Computed values

BaSm2Ti4O12 (Pm) by revPBE -> electronic dielectric constant 5.67